Simulation summary

Crystal & System & Theory & Remark & E_seg vs. substitutional solute in bulk CoSi2 (E_seg < 0: segregation favored) [eV] \\
\hline
Si-site Ru at the coincidence heterointerface of CoSi2(111) (Si termination) with TaN(0001) (WC prototype, Ta termination) & substituting on the most open Si site, one solute atom per 0.86 nm², matched at 7:12 surface cells, rotated by 10.9°, TaN strained by -2.2% and -2.2% & r2SCAN & not checked against measurements; an idealized interface, with no sites tried inside the TaN; may depend strongly on the coverage & 0.59 \\